[Meep, on r²SCAN+U with the gap of HSE06] CuPtO2 (space group Pmna): extinction ratio of the wire-grid polariser at a wavelength of 365 nm = 18.1 dB, wire-grid polarizer transmittance at 365 nm = 71 %